Calculated properties

bare Ru(0001), reaction Ru(tmm)(CO)3 → Ru(tmm)(CO)2* + CO* (Ru(tmm)(CO)3 = tricarbonyl(trimethylenemethane)ruthenium) at a full inhibitor layer of butylsilane (bound by SiH3(nBu) → SiC4H10* + H2; 6.3 per nm²), 1.57 nm² cell, gas at 10 Pa by transition-state theory on r²SCAN+rVV10 (remark: not checked against measurements; from a constrained structure, not a true saddle; other bonds change too; the final products' energy is unknown; the inhibitors move aside, over an unknown barrier; the reference layer relaxed to a lower form; with estimated vibrations) -> lg(r_net / s⁻¹) per site, competing pathways excluded, T = 150 °C -79.0, lg(r_net / s⁻¹) per site, competing pathways excluded, T = 250 °C -64.2, lg(r_net / s⁻¹) per site, competing pathways excluded, T = 350 °C -54.0
aminated m-HfO2(001) (3.8 μ-NH2 and 3.8 μ-OH per nm²), HfCl4 adsorbed on a full inhibitor layer of aniline (bound by aniline + NH2* → C6H6N* + NH3; 3.8 per nm²), less one molecule per cell,, supercell area 1.06 nm², p_gas = 10 Pa by transition-state theory on r²SCAN+rVV10 (remark: not checked against measurements; the slab has a lower form; with estimated vibrations) -> common logarithm of the fraction of sites occupied by the intact molecule at equilibrium at 250 °C, disregarding reactions 0.0
bare Cu(100) slab, reaction MoCl5 → MoCl4* + Cl* at a full inhibitor layer of butanethiol (bound by BuSH → C4H9S* + ½ H2; 5.9 per nm²), less one molecule per cell,, supercell area 1.01 nm², p_gas = 10 Pa by transition-state theory on r²SCAN+rVV10 (remark: not checked against measurements; an inhibitor lifts off the surface, over an unknown barrier; from a constrained structure, not a true saddle; includes a rearrangement of the surface; the adsorbed precursor is ionized, so this holds only at about one per cell; the inhibitors move aside, over an unknown barrier; the reference layer relaxed to a lower form; the top may be a constrained point on the way into the layer; with estimated vibrations) -> base-10 logarithm of the Arrhenius A factor for reaction from the adsorbed precursor state in s⁻¹ at 400 °C 12.9, common logarithm of the forward reaction rate coefficient (per second, from the adsorbed state) at 400 °C 1.9
amorphous SiO2 with 4.1 OH per nm², reaction O-[C3H9Si]* + LaCp3 → O-La(C5H5)2* + [C3H9Si]C5H5 (LaCp3 = tris(cyclopentadienyl)lanthanum) at a full inhibitor layer of (dimethylamino)trimethylsilane (bound by SiMe3(NMe2) + H* → SiC3H9* + C2H7N; 2.8 per nm²), less one molecule per cell,, 1.45 nm² cell by r²SCAN+rVV10 (remark: one patch of a glass that a learned potential made; the slab has a lower form) -> r‡(Si–C) for the reacting atoms 2.45 Å, r‡(La–O) for the reacting atoms 2.79 Å, r‡(Si–O) for the reacting atoms 2.08 Å, d(La–C)_TS, shortest of 5 reacting pairs 2.90 Å, largest of 5 reacting La–C interatomic distances at the saddle point 3.07 Å
bare W(110) slab, reaction Ru(tmm)(CO)3 → C7H5O3Ru* + H* (by C-H scission; Ru(tmm)(CO)3 = tricarbonyl(trimethylenemethane)ruthenium) at a full inhibitor layer of acetylacetone (enol) (bound by Hacac → C5H7O2* + ½ H2; 2.7 per nm²), supercell area 1.48 nm², p_gas = 10 Pa by transition-state theory on rev-vdW-DF2//r²SCAN+rVV10 (remark: not checked against measurements; an unconfirmed saddle; assumes that the H is carried off; the top may be a constrained point on the way into the layer; with estimated vibrations) -> lg(r_net / s⁻¹) per site, competing pathways excluded, T = 150 °C -27.6, lg(r_net / s⁻¹) per site, competing pathways excluded, T = 250 °C -23.0, lg(r_net / s⁻¹) per site, competing pathways excluded, T = 350 °C -19.8
pristine TiN(100), reaction [C6H6N]* + InMe3 → Me* + [C6H6N]InMe2 (InMe3 = trimethylindium) at a full inhibitor layer of aniline (bound by aniline → C6H6N* + ½ H2; 4.5 per nm²), supercell area 1.78 nm², p_gas = 10 Pa by transition-state theory on r²SCAN+rVV10 (remark: not checked against measurements; no saddle was found; the products lie above the transition state; with estimated vibrations) -> lg(r_net / s⁻¹) per site, competing pathways excluded, T = 150 °C -16.7, lg(r_net / s⁻¹) per site, competing pathways excluded, T = 250 °C -12.5, lg(r_net / s⁻¹) per site, competing pathways excluded, T = 350 °C -9.7
uncovered cubic TaN(100) in a distorted form, reaction HfCp2Cl2 → Hf(C5H5)2Cl* + Cl* (HfCp2Cl2 = dichlorobis(cyclopentadienyl)hafnium), A = 1.54 nm² per cell by rev-vdW-DF2//r²SCAN+rVV10 (remark: r2SCAN+rVV10 missed its lab check on barriers; a structure isn't fully relaxed; its electronic state is in doubt; the ideal slab's distortion is peculiar to this cell) -> E_a from the adsorbed state 0.33 eV, transition-state energy relative to the separated reactants -1.88 eV
bare Mo(110), reaction MoF6 → MoF5* + F* at a full inhibitor layer of pyridine (bound by pyridine → C5H4N* + ½ H2; 4.6 per nm²), 1.54 nm² cell by optB88-vdW//r²SCAN+rVV10 (remark: not checked against measurements; from a constrained structure, not a true saddle; the top may be a constrained point on the way into the layer) -> transition-state energy relative to the separated reactants -0.71 eV, TS energy on the inhibited surface relative to that on the uninhibited surface, each at its best site 2.03 eV